Simulation summary

At the PBEsol level, Li2Ag (10-11) (space group No. 191) shows a surface energy of 0.73 J/m². At the r²SCAN level, Tc (10-10) (space group No. 194) shows a surface energy of 2.75 J/m².